InGaZnO₄ in a low-density amorphous state at 5.24 g/cm³, random atom, non-defective; LAK ΔSCF on r²SCAN geometries (remark: not checked against measurements; a learned potential made the glass); ΔEB(O 1s) relative to the O average in the defect-free film (mean of 64 sites) 0.03 eV; O 1s binding energy minus its mean over O atoms in the defect-free film, lowest of 64 sites -0.80 eV; maximum ΔEB(O 1s) over 64 sites, referenced to the mean for O in the defect-free film 0.85 eV; intersite spread in the chemical shift of the O 1s photoelectron binding energy (1σ, 64 sites) 0.41 eV; relative O 1s binding energy (O mean in the defect-free film set to zero), mean across the 6 sites with 2 Ga + 1 Zn coordination 0.20 eV; ΔEB(O 1s) relative to the O average in the defect-free film (mean of the 3 sites coordinated to 3 Ga) 0.59 eV